[DFT (PBE)] MoSeTe (P-6m2), Mo-site W (WMo) (next to 6 Te), substitution level 1/8 (remark: doubtful: it includes the strain energy of another functional's geometry): substitution energy = 0.61 eV
[DFT (r2SCAN)] MoSe2Te2W (P3m1), Se-site S (SSe) (next to 3 Mo), substitution level 1/8 (remark: doubtful: it includes the strain energy of another functional's geometry): substitution energy = -0.27 eV
[DFT (r2SCAN)] HfTiSi2 (P21/m), Sb substituting for Si (next to 4 Hf, 2 Si and 3 Ti), 1 in 16 (remark: doubtful: it includes the strain energy of another functional's geometry): substitution energy = 2.10 eV
[DFT (PBE)] ordered Si0.5Ge0.5 (P-6m2), Si-site In (InSi), substitution level 1/18: substitution energy = 0.89 eV
[revTPSS] Al6Cu2Ru (P-3m1), Cu-site Mn (MnCu), substitution level 1/8 (remark: doubtful: it includes the strain energy of another functional's geometry): substitution energy = 0.96 eV
[DFT (PBE)] tetragonal Si2W, Si-site Ge (GeSi), substitution level 1/18: substitution energy = 0.76 eV
[rVV10] Bi2GeSb2Te7 (P3m1), Sb-site Sn (SnSb) (site 1 of 2), substitution level 1/6: substitution energy = -0.10 eV
[DFT (r2SCAN)] BiO3Sc (R3c), Sc-site La (LaSc), substitution level 1/6 (remark: doubtful: two programs disagree under PBEsol): substitution energy = 1.24 eV
[DFT (PBEsol)] ordered Si1.5Ge0.5C (I-4m2), C-site B (BC), substitution level 1/10: substitution energy = -0.53 eV
[MACE-MPA-0 (machine-learned potential)] InAlP2 (P-4m2), Mg substituting for Al, 1 in 8: substitution energy = 0.26 eV
[DFT-LDA] GeSi2 (P3m1), Si-site Ga (GaSi) (next to 3 Ge and 1 Si), substitution level 1/16: substitution energy = 0.38 eV
[PBE+D3(BJ)] Al3As2Sb (Imm2), Sb-site Sn (SnSb), substitution level 1/5 (remark: doubtful: it includes the strain energy of another functional's geometry): substitution energy = 1.27 eV
[PBE+D3(BJ)] Mo2SSe2Te (P3m1), Te-site Sb (SbTe), doped at 1 in 4, biaxially strained by +1.6% in the (0001) plane: substitution energy = 1.05 eV
[DFT (PBEsol)] BGa5P6 (P3m1), P-site Si (SiP) (site 3 of 6), substitution level 1/18: substitution energy = 1.59 eV
[PW91] WMo3N4 (Cm), Sn substituting for W (site 1 of 2), 1 in 4 (remark: doubtful: it includes the strain energy of another functional's geometry): substitution energy = 4.13 eV
[DFT (PBE)] As2Cu2Mg3Te (P4/mmm), Te-site Bi (BiTe), substitution level 1/4 (remark: doubtful: it includes the strain energy of another functional's geometry): substitution energy = 1.56 eV
[r2SCAN+rVV10] AlGaIn2N4 (P21), Ga-site Zn (ZnGa), substitution level 1/4 (remark: doubtful: it includes the strain energy of another functional's geometry): substitution energy = 2.49 eV
[PET-OMat-S (machine-learned potential)] wurtzite HgS (P63mc), Hg-site Ga (GaHg), substitution level 1/18: substitution energy = -1.29 eV
[SevenNet-l3i5 (machine-learned potential)] InO7ScSi2 (C2), In-site Cd (CdIn), substitution level 1/4: substitution energy = 1.98 eV
[DFT (PBE)] InK2NaP2 (C2/c), In-site Mg (MgIn), substitution level 1/4: substitution energy = 0.10 eV
[PET-OMat-S+D3(BJ) (machine-learned potential)] Hf3ZrO8 (P-42m), Y substituting for Zr, 1 in 4: substitution energy = 1.00 eV
[BLYP] zinc-blende GaP, P-site Se (SeP), substitution level 1/16 (remark: doubtful: it includes the strain energy of another functional's geometry): substitution energy = 0.90 eV
[MACE-MPA-0 (machine-learned potential)] SiZr2 (I4/mcm), Zr-site Hf (HfZr), substitution level 1/16: substitution energy = 0.04 eV
[DFT-LDA] MoN (P63/mmc), Mo-site W (WMo) (site 2 of 2), substitution level 1/16: substitution energy = 0.51 eV
[MACE-MPA-0 (machine-learned potential)] ordered Hf0.5Zr0.5O2 (I41/a), Zr-site Y (YZr), substitution level 1/4: substitution energy = 1.20 eV
[SevenNet-0+D3(BJ) (machine-learned potential)] O2Ti (I41/amd), Ti-site In (InTi), doped at 1 in 8, biaxially strained by +2.4% in the (001) plane: substitution energy = 5.21 eV
[DFT (PBEsol)] GeSe2, Ge-site Zr (ZrGe) in a sheet, substitution level 1/12: substitution energy = -2.92 eV
[DFT (PBEsol)] NbO8ScSi2 (I-4m2), Nb-site Hf (HfNb), substitution level 1/4 (remark: doubtful: two programs disagree under PBEsol): substitution energy = -0.58 eV
[r2SCAN+SOC] In2PSb (R3m), Se substituting for Sb, 1 in 7 (remark: doubtful: it includes the strain energy of another functional's geometry): substitution energy = -0.53 eV
[revTPSS] β-Si3N4 (P63/m), S substituting for N (site 1 of 2), 1 in 16 (remark: doubtful: it includes the strain energy of another functional's geometry): substitution energy = 5.60 eV
[SevenNet-l3i5 (machine-learned potential)] Ni2PdPtSi4 (Pm), Pt-site Au (AuPt), substitution level 1/4: substitution energy = 1.97 eV
[PET-OMAD-S (machine-learned potential)] half-Heusler PtSbSc, Sc-site Zr (ZrSc), substitution level 1/16: substitution energy = 0.57 eV